First-principles data

L12 Ni3Fe [Pm-3m], +2.4% biaxial strain in the (001) plane; EAM (force field); lowest Γ-point phonon frequency excluding acoustic modes (imaginary reported as negative): 174.5 cm^-1
TiNbMo₄ [F-43m]; r2SCAN; DOS within ~0.2 eV of EF: 0.680 states/eV per atom
LuSc₂InN₄ [I4/mmm]; r2SCAN; calculated band gap Eg: 1.0 eV
Mg₂TiO₄ [C2/m], on the lattice of Mg2HfO4; r2SCAN; mean nearest-neighbour (NN) spacing: 1.992 Å; Ti-site bond length averaged over the 6 nearest neighbours: 2.049 Å
NbTi₂C₂N [P3m1]; LDA; formation enthalpy: -1.2 eV per atom
α-SnS, -3.6% biaxial strain in the (010) plane, other dimensions held; MACE-MPA-0 (machine-learned potential); E_strained − E_unstrained: 11.25 meV atom⁻¹; average in-plane stress (tensile positive): -2.300 GPa
Rb₃ClI₂ [P-3m1]; HSE06; V/N: 46 Å3/atom
AgCaAsS4 [I-4]; MACE-MPA-0 (machine-learned potential); C44: 2.56 GPa; Poisson's ratio from the Hill-averaged bulk and shear moduli: 0.384; longitudinal sound velocity vl (polycrystalline): 2.997 km/s; aggregate shear-wave velocity VS: 1.301 km/s; θD from elastic constants: 147.3 K
Ba₂Zn₂SnAs [P-6m2]; TPSS; DOS within ~0.2 eV of EF: 0.756 states/eV per atom
Ta₂BeNb₃ [R-3m]; PBEsol; DOS within ~0.2 eV of EF: 0.924 states/eV per atom
HfSi₂GeO₈ [Cmm2]; r2SCAN; lattice parameter along the a axis: 6.114 Å; lattice parameter b: 6.326 Å; c: 5.783 Å; crystal density: 6.463 g/cm3; mean nearest-neighbour (NN) spacing: 1.816 Å
ordered Cd₀.₄Hg₀.₄Zn₀.₂Se [Cm]; PET-MAD-S 1.6 (machine-learned potential); formation enthalpy: -0.6 eV per atom